Simulation summary

Within r2SCAN meta-GGA, Co8 Cu1 Ni1 Pd1 (#8) is found to have a total magnetic moment per atom of 1.4 μB/atom.

Within DFT (PBEsol), the (100) surface of Ce1 Cu1 O1 Te1 (#129) (6.0 Å thick film) is found to have a total magnetic moment per atom of 0.2 μB/atom.

Within r²SCAN+rVV10, Cr1 Cs3 F6 (#225) is found to have a total magnetic moment per atom of 0.3 μB/atom.

Ba4Ir2O9 (P-3m1) was studied in r2SCAN meta-GGA, where its total magnetic moment per atom equals 0.3 μB/atom.

Within DFT-LDA, the (110) surface of Fe2 In1 Nb1 (#225) (6.4 Å thick film) is found to have a total magnetic moment per atom of 0.6 μB/atom.

A (010) film of Nb3 Pd1 (≈9-Å-thick layer, film plane {110} in the underlying cubic frame, outermost Nb exchanged for Cr) was studied in DFT (PBEsol) (remark: doubtful), where its total magnetic moment per atom equals 0.4 μB/atom.

Within r2SCAN meta-GGA, the (101) surface of RhCo2Ni2Al5 (P4/mmm) (11.2 Å film) is found to have a total magnetic moment per atom of 0.2 μB/atom.

Al7 Co2 Fe2 (#12) was studied in HSE03, where its total magnetic moment per atom equals 0.6 μB/atom.

The (100) surface of Cu4 Mn1 S5 (#82) (8.1 Å thick film) was studied in vdW-DF2, where its total magnetic moment per atom equals 0.1 μB/atom.

Fe12PdPt3 (Im-3m) was studied in r2SCAN meta-GGA, where its total magnetic moment per atom equals 2.3 μB/atom.

The (100) surface of Co2 Fe2 Ni1 (#107) (7.4 Å thick film) was studied in HSEsol (remark: doubtful: the run may have ended in a false, metastable or unconverged electronic or spin state), where its total magnetic moment per atom equals 2.2 μB/atom.

The (100) surface of Se1 Si1 U1 (#139) (5.8 Å thick film) was studied in DFT (PBEsol), where its total magnetic moment per atom equals 0.6 μB/atom.

VO2 (Cmcm) was studied in PBEsol+SOC, where its total magnetic moment per atom equals 0.3 μB/atom.

A (0001) film of Nb5 Ta2 (≈13-Å-thick layer, film plane {111} in the underlying cubic frame, outermost Ta exchanged for V) was studied in DFT (PBEsol), where its total magnetic moment per atom equals 0.0 μB/atom.

Within DFT (PBEsol), the (11-20) surface of Co4 Ga3 Zn1 (#166) (4.0 Å thick film) is found to have a total magnetic moment per atom of 0.4 μB/atom.

Within r2SCAN meta-GGA, a (10-10) film of Co5 Fe6 Ni1 (≈10-Å-thick layer, film plane {211} in the underlying cubic frame, outermost Fe exchanged for Ru) (remark: doubtful: this method may have relaxed the cell to another structure than the given one) is found to have a total magnetic moment per atom of 2.2 μB/atom.

The (110) surface of Heusler MnRu<sub>2</sub>Sn (8.7 Å thick film) was studied in r2SCAN meta-GGA (remark: not the ground state), where its total magnetic moment per atom equals 0.8 μB/atom.

Within DFT (PBEsol), Al5 Ni1 Rh6 (#65) is found to have a total magnetic moment per atom of 0.1 μB/atom.

Within DFT (PBEsol), the (010) surface of Ni1 O4 W1 (#14) (7.0 Å thick film) is found to have a total magnetic moment per atom of 0.3 μB/atom.

A sheet of Se6 Ti2 V1 (#12) (2-layer stack) was studied in rVV10, where its total magnetic moment per atom equals 0.1 μB/atom.

Within DFT (PBEsol), Mn2 O6 Ti1 (#162) (remark: not the ground state) is found to have a total magnetic moment per atom of 0.7 μB/atom.

Within AM05, Fe1 O6 Ru1 Sr1 (#149) is found to have a total magnetic moment per atom of 0.4 μB/atom.

Fe2 Pt3 Rh4 (#12) was studied in DFT-LDA (remark: not the ground state), where its total magnetic moment per atom equals 0.7 μB/atom.

Within PBEsol+SOC, Co5 Mn3 Ni2 (#123) (remark: not the ground state) is found to have a total magnetic moment per atom of 1.0 μB/atom.